crystal  symmetry  system  theory  surface energy σ [J/m2]
Tl2RuCl2Br4  C2/m  (001) surface, 11.7 Å film  r²SCAN  0.1